First-principles data

According to DFT-HSE06, a nearest-neighbor Cr$_{i}$–Zn$_{Si}$ pair in Si-I (charge +1, spin 3/2, about C3v symmetry, nucleus: Zn with 4 Si at 2.28 to 2.55 Å and 1 Cr at 2.45 Å, part of the defect, 2.45 Å from the atom with the most spin) (remark: may be spin-contaminated; rough, as it's sensitive to the k-mesh; the isotropic part lacks core polarization) has an a$_{iso}$(⁶⁷Zn) of 0.86 MHz and a ⁶⁷Zn anisotropic hyperfine constant b (A∥ = a + 2b) of 2.29 MHz.
At the r2SCAN+rVV10//rev-vdW-DF2 level, SiHCl$_3$ on the Si-terminated tetragonal MoSi$_2$(112) surface at an initial Br coverage of 6.5 atoms/nm² (lateral cell area: 1.24 nm²) (remark: the same calculation in rev-vdW-DF2 missed its lab check on clean surfaces; the surface itself rearranges; the layer rearranges into a lower form than its reference) shows a chemisorption or physisorption energy (negative if bound) of -0.33 eV and a change in adsorption energy relative to the clean surface (positive = weaker binding) of 0.08 eV.
At the transition-state theory on r2SCAN+rVV10 level, a single carbon atom on the (100) face of silver (remark: this method missed its lab check on barriers; the saddle lies beneath the surface; the prefactor is assumed, and may be tenfold off) shows a single-path hopping rate in the most favourable direction at 25 °C of 0.0015 s⁻¹, a single-path hopping rate in the most favourable direction at 100 °C of 2.6 s⁻¹, a single-path hopping rate in the most favourable direction at 250 °C of 14000 s⁻¹ and a single-path hopping rate in the most favourable direction at 400 °C of 1.7e+06 s⁻¹.
According to r2SCAN ΔSCF on r2SCAN+rVV10 geometries, a surface Co atom (bonded to 9 Co, and to Cl and Al of the adsorbate; level with the adsorbate-free surface's top heavy atom) beside intact adsorbed AlMe2Cl on bare (0001)-oriented cobalt surface (adsorbed at a surface density of 1.19 × 10¹⁴ per cm²) (remark: its lab check passed, but had no case like this; partly dissociated, with a bond stretched by over 18%; at best metastable, as a reacted form is lower; about the mean of a spin-split line) has a XPS chemical shift of Co 2p3/2 from the substrate component of -0.11 eV, a ΔBE_initial(Co 2p3/2) vs. substrate peak of -0.20 eV and a Co 2p3/2 final-state shift vs. the substrate line of 0.09 eV.
At the r2SCAN-D4/SMD//B3LYP-D4 level, the aqueous cleavage of the Si-O bond of Si(OH)3-OH by OH⁻ with N(CH3)4⁺ (3 additional explicit water molecules, 1 M preassociated etchant, associative pathway) (remark: this method missed its lab check; the change with temperature is unreliable) shows a decadic logarithm of the Eyring–Polanyi rate per bond in s⁻¹ at 80 °C with the pre-formed etchant complex at 1 mol dm⁻³ of 5.2.
According to r2SCAN on HSE06 geometries, a nearest-neighbor V$_{As}$–C$_{As}$ pair in zinc-blende AsGa [F$\bar{4}$3m, #216] (charge -1, spin 1/2, about C1 symmetry, nucleus: As with 4 Ga at 2.44 to 2.49 Å, 2.49 Å from the atom with the most spin) (remark: this charge is never the stable one; the isotropic part lacks core polarization; in a test radical the isotropic part was over 25% off the all-electron value) has an isotropic part of the ⁷⁵As hyperfine interaction of 122 MHz and a ⁷⁵As dipolar hyperfine coupling A$_{dip}$ (A∥ = A$_{iso}$ + 2A_dip) of 16.3 MHz.
At the ωB97X-D3(BJ) level, the gas-phase insertion MoCl5 + GeH2 → Mo(GeH2Cl)Cl4 (remark: the bond is only partly broken in the product) shows a ΔS$_r$(T = 298 K, P = 1 bar) of -165.5 J/(mol K) and a vibrational zero-point term in Δ$_r$H of 15.4 kJ/mol.
According to r2SCAN ΔSCF on r2SCAN+rVV10 geometries, an F atom (in F5W; bonded to W; F-W 1.86 Å; one of 4 alike) of the adsorbed product of the step WF6 → WF5* + F* on bare (111)-oriented platinum surface (adsorbed at a surface density of 0.94 × 10¹⁴ per cm²) (remark: not checked against measurements; the program warned about the relaxation's electronic state; the product may have lower forms) has a BE(F 1s) + Φ(adsorbate-free surface) − BE(F 1s, F bonded to W in WF$_6$ gas) of -3.61 eV, a F 1s BE shift, initial-state part (adsorbate-free surface WF added, reference: F bonded to W in gas-phase WF$_6$) of -0.93 eV and a F 1s BE shift due to final-state effects, referenced to F bound to W in WF$_6$ vapor (WF of the adsorbate-free surface added to the BE) of -2.68 eV.
At the HSE06 ΔSCF level, an O atom (bonded to 3 Al at 1.79 to 1.97 Å; 3.6 Å from the defect's centre; 2.5 Å into the amorphous Al2O3 from the interface) at an O vacancy with added 2 H (charge +2; 0.1 Å into the amorphous Al2O3 from the interface) in a stack of amorphous Al$_2$O$_3$/amorphous InGa$_3$Zn$_2$O$_8$ heterostructure (remark: atoms' shifts narrowly missed their lab check; one small model of the interface; includes a wider rearrangement of the stack) shows an O 1s core-level shift with respect to the mean binding energy in the interior of a-Al$_2$O$_3$ without the defect of 0.48 eV.
According to transition-state theory on PBEsol, a single tungsten adatom on aluminum (111) subjected to 1.5% in-plane biaxial compression (remark: not checked against measurements; the adatom is metastable, as it's lower once it enters or rearranges the surface; the prefactor is assumed, and may be tenfold off) has a single-path hopping rate in the most favourable direction at 25 °C of 3.8e+10 s⁻¹ and a single-path hopping rate in the most favourable direction at 100 °C of 1.3e+11 s⁻¹.
At the r2SCAN+rVV10 level, the band of the symmetric C-H stretch of CH3 bonded to C (2 modes per cell) at the reacting site after the step ZnEt2 → ZnEt* + Et* on bare Ru(0001) (1.0 nm² cell) (remark: the product may have lower forms) shows a mean bond length ⟨r⟩ of the stretching bonds of 1.096 Å and a longitudinal interatomic force constant (Cartesian IFC) of the bond of 29.0 eV/Å².
At the DFT-HSE06 level, a Ge dangling bond (backed by two Ge and one Si) with B in place of the Ge near the interface of SiO2 on relaxed Si0.25Ge0.75(001) (depth in Si$_{0.25}$Ge$_{0.75}$ = 0.5 Å, relative to interface 2) (remark: one site in one model; shallow levels aren't counted) shows a stable charge state at the VBM of Si$_{0.25}$Ge$_{0.75}$ of 0.00 e and a charge state with the lowest formation energy for E$_F$ at the CBM of Si$_{0.25}$Ge$_{0.75}$ of -1 e.